Simulation summary

When a vacant hafnium site in polar orthorhombic HfO2 in Pca21 (ground-state configuration in each charge state) is calculated with HSE06 (remark: a doubtful state; not checked against measurements), the ∂E^f/∂ε_biax, (001) plane, tensile ε > 0, q = -4, EF = VBM is -167 meV/% and the linear coefficient of E_f(ε) for uniaxial stress in the [100] direction, ε > 0 in tension, charge state -4, εF at the VBM is 18 meV/%.

When a vacant oxygen site in α-Al2O3 (ground-state configuration in each charge state) is calculated with r2SCAN (remark: the supercell may bias an open shell's anisotropy; not checked against measurements), the ∂E^f/∂ε_biax, (001) plane, tensile ε > 0, q = +1, EF = VBM is 60 meV/%, the strain derivative of the defect formation energy for uniaxial stress along [100] (tensile strain positive), charge state +1, EF at the VBM, minimum over defect orientations is 9 meV/% and the upper limit over orientations of the formation energy vs. tensile strain slope, uniaxial stress along [100], charge +1, Fermi energy at the valence band edge is 27 meV/%.

When Cl on O's site next to N on O's site in monoclinic ZrO2 in P21/c (in its lowest form at each charge) is calculated with HSE06 (remark: the supercell may bias an open shell's anisotropy; unreliable, as a carrier is only weakly bound; not checked against measurements), the ∂E^f/∂ε_biax, (001) plane, tensile ε > 0, q = -1, EF = VBM is -304 meV/% and the linear coefficient of E_f(ε) for uniaxial stress in the [100] direction, ε > 0 in tension, charge state -1, εF at the VBM is -65 meV/%.

We ran r2SCAN on Ti on Hf's site in HfZrO4 in Pc (an ordered alloy, in its lowest form at each charge) (remark: the supercell may bias an open shell's anisotropy; not checked against measurements) and found that its ∂E^f/∂ε_biax, (001) plane, tensile ε > 0, q = -2, EF = VBM is -27 meV/% and its linear coefficient of E_f(ε) for uniaxial stress in the [100] direction, ε > 0 in tension, charge state -2, εF at the VBM is 41 meV/%.